First-principles data

Q: What does r2SCAN+rVV10 on rescaled r2SCAN geometries give for Br interstitial migration in cubic Ir [Fm-3m] (remark: not checked against measurements; the small cell strains the interstitial, raising its energy; the small cell strains the saddle, raising its energy)?
A: The migration energy for three-dimensional diffusion excluding zero-point energy is 1.37 eV and the E_m for 3D diffusion (incl. r2SCAN ZPE) is 1.35 eV.

Q: What does HSE06 give for the Si–vacancy complex (Si_Ga–V_Zn) in monoclinic InGaZnO4 [P2/m] (Ga and Zn ordered in rows, charge 0, spin 1/2, about C1 symmetry, nucleus: Ga with 5 O at 1.87 to 2.18 Å, 1.89 Å from the atom with the most spin) (remark: this charge is never the stable one; the isotropic part lacks core polarization)?
A: The isotropic hyperfine parameter a(⁶⁹Ga) is -98.1 MHz and the dipolar hyperfine coupling T(⁶⁹Ga) (A∥ = A_iso + 2T) is -0.99 MHz.

Task: estimate the HSE06-D3//r2SCAN+rVV10 result for ZrCp2Me2 adsorbed on α-cristobalite SiO2(101) with 4.9 single silanols per nm² (coverage 0.61 per nm², intact) (remark: the same calculation in r2SCAN+rVV10 missed its lab check).
Answer: adsorption energy E_ads (negative = exothermic) -0.94 eV

Task: estimate the r2SCAN result for oxygen vacancy near the a-HfO2/a-In2O3 interface (1.0 Å into the amorphous HfO2 from interface 1, total charge 0, reaction: the O vacancy + H2 → 2 H on its cations) (remark: one path at one site in one model; an end point may not be fully relaxed; may include a change elsewhere in the stack; the path dips below its end; not checked against measurements).
Answer: energy difference between final and initial states, E_f − E_i -1.12 eV

Q: What does PBEsol ΔSCF on r2SCAN+rVV10 geometries give for a surface Hf atom (bonded to 4 F and O, and to C of the adsorbate; 0.2 Å below the adsorbate-free surface's top heavy atom) beside reacted InMe3 (split into C2H6In (on F) and CH3 (on Hf)) on surface-fluorinated (-111)-oriented monoclinic HfO2 (fluorine areal density 18.3 nm⁻²) (adsorption density 0.76 nm⁻²) (remark: its lab check passed, but had no case like this; the surface is metastable, as it has a lower form; other products may be lower; less sure for a transition metal in a compound)?
A: The hafnium 4f7/2 core-electron binding energy shift (ΔCEBE) from the same level in the substrate is 0.65 eV.

Task: estimate the transition-state theory on HSE06-D3(BJ)//r2SCAN+rVV10 result for the reaction Ru(chd)(CO)3 → Ru(chd)(CO)2* + CO (Ru(chd)(CO)3 = tricarbonyl(1,3-cyclohexadiene)ruthenium) on OH-covered Cu2O(100) (5.6 bridging OH per nm²), a model for native Cu oxide (1.43 nm² slab cell, gas phase at 10 Pa) (remark: r2SCAN+rVV10 missed its lab check on sticking probabilities).
Answer: Arrhenius activation energy of the reaction from the adsorbed state at 250 °C 1.50 eV, base-10 logarithm of the unimolecular rate constant from the adsorbed state in s⁻¹ at 250 °C -2.4, log10 of the back-reaction rate constant in s⁻¹ at 250 °C 8.4 and decadic logarithm of the reaction probability per incident molecule at 250 °C -12.7

Q: What does scalar-relativistic LDA give for an isolated pair of neutral Ni and Hf atoms (lowest electronic state found, head-on collision, by centre-of-mass energy) (remark: not checked against measurements)?
A: The closest-approach distance at 300 eV is 0.842 Å, the closest-approach distance at 1000 eV is 0.640 Å and the closest-approach distance at 3000 eV is 0.4666 Å.

Q: What does rev-vdW-DF2//r2SCAN+rVV10 give for the reaction Mo(CO)6 → Mo(CO)5* + CO* at a full inhibitor layer of butanoic acid (bound by nPrCOOH → C4H7O* + O* + ½ H2; 3.9 per nm²) on bare Mo(110) (1.54 nm² cell) (remark: not checked against measurements; an unconfirmed saddle; the inhibitors move aside, over an unknown barrier)?
A: The transition-state energy referenced to the reactants at infinite separation is 1.72 eV, the reaction barrier from the adsorbed state is 2.10 eV and the ΔE_TS, inhibited minus uninhibited surface, each at its best site is 6.35 eV.